{"compound": "atomic H adsorbed on Ru(10-15) precovered with 1.8 (Cp) per nm²", "system": "1.69 nm² cell", "method": "rev-vdW-DF2", "net Bader charge on the adsorbate [e]": -0.29, "work function change on adsorption [eV]": 0.01, "highest harmonic wavenumber of the adsorbate [cm-1]": 1127}
{"compound": "CH₄(ads) on clean Cu(110)", "system": "associative (non-dissociative) adsorption at 0.93 nm⁻²", "method": "r2SCAN+rVV10", "net Bader charge on the adsorbate [e]": -0.01, "work function change on adsorption [eV]": -0.26}
{"compound": "Ir(acac)(CO) adsorbed on Ir(100)", "system": "acac: acetylacetonate", "method": "rev-vdW-DF2", "net Bader charge on the adsorbate [e]": -0.62, "work function change on adsorption (one adsorbate per 1.86 nm²) [eV]": -0.47, "highest harmonic wavenumber of the adsorbate [cm-1]": 3072}
{"compound": "Al(CH3CH(CH2)CH3)3 adsorbed on Al/Ni-terminated NiAl(110) precovered with 1.8 CH3CH(CH2)CH3 per nm²", "system": "1.64 nm² cell", "method": "rev-vdW-DF2", "remark": "an adsorbed state may be short-lived", "net Bader charge on the adsorbate [e]": -0.16, "work function change on adsorption [eV]": 0.17, "highest harmonic wavenumber of the adsorbate [cm-1]": 3027}
{"compound": "SiH₃N(CH₃)₂ adsorbed on Si-terminated tetragonal WSi₂(112) precovered with 4.8 CH₃ per nm²", "system": "in-plane cell area 1.24 nm²", "method": "rev-vdW-DF2", "net Bader charge on the adsorbate [e]": 0.00, "work function change on adsorption [eV]": -0.11, "highest harmonic wavenumber of the adsorbate [cm-1]": 3001}
{"compound": "MoOF4 adsorbed on Mo(110) precovered with 10.7 F per nm²", "system": "1.12 nm² cell", "method": "rev-vdW-DF2", "remark": "the layer rearranges into a higher form than its reference, and a lower one may exist; an adsorbed state may be short-lived; the layer has a lower arrangement that the search missed", "net Bader charge on the adsorbate [e]": -1.50, "work function change on adsorption [eV]": 0.72, "highest harmonic wavenumber of the adsorbate [cm-1]": 645}
{"compound": "Hf(CpH)Cl2 adsorbed on Hf/N-terminated HfN(100)", "method": "rev-vdW-DF2", "net Bader charge on the adsorbate [e]": -0.79, "work function change on adsorption (one adsorbate per 1.03 nm²) [eV]": 0.44, "highest harmonic wavenumber of the adsorbate [cm-1]": 3108}
{"compound": "CH₄ on α-quartz SiO₂(0001) with 9.7 F per nm²", "system": "associative (non-dissociative) adsorption at 0.70 nm⁻²", "method": "r2SCAN+rVV10", "net Bader charge on the adsorbate [e]": 0.01, "vacuum level shift on adsorption [eV]": -0.04}
{"compound": "SiCl4 adsorbed on Si-terminated C54-TiSi2(111) precovered with 13.2 F per nm²", "system": "1.36 nm² cell", "method": "rev-vdW-DF2", "remark": "the surface itself rearranges; the layer rearranges into a lower form than its reference; the layer has a lower arrangement that the search missed; the search may have missed a lower arrangement of the layer; may include a further rebuilding of the surface; the layer is metastable", "net Bader charge on the adsorbate [e]": 0.03, "work function change on adsorption [eV]": -0.04, "highest harmonic wavenumber of the adsorbate [cm-1]": 595}
{"compound": "OH adsorbate on a GaAs(100)-(2×2) slab ending in As dimers that each hold one H atom", "system": "associative (non-dissociative) adsorption at 0.78 nm⁻²", "method": "r2SCAN+rVV10", "remark": "at best metastable, as a reacted form is lower in r2SCAN+rVV10; a bond of the surface opens", "net Bader charge on the adsorbate [e]": -0.71, "vacuum level shift on adsorption [eV]": 0.10, "magnitude of the adsorbate's Hirshfeld spin moment [μB]": 0.08}
{"compound": "atomic N adsorbed on AlN(0001), with three F for every four top Al atoms", "system": "coverage of 1.00 nm⁻²", "method": "r2SCAN+rVV10", "remark": "the slab has an unscreened polarization field; a bond of the surface opens", "net Bader charge on the adsorbate [e]": -1.07, "vacuum level shift on adsorption [eV]": -0.41, "magnitude of the adsorbate's Hirshfeld spin moment [μB]": 0.60}
{"compound": "Pt(CH2)(CH3)2Cp adsorbed on Pt(111)", "method": "rev-vdW-DF2", "remark": "an adsorbate's ring lies on the surface, and has nearly left its metal; some starts fell apart, so it may be short-lived", "net Bader charge on the adsorbate [e]": 0.22, "work function change on adsorption (one adsorbate per 1.29 nm²) [eV]": -1.22, "highest harmonic wavenumber of the adsorbate [cm-1]": 3092}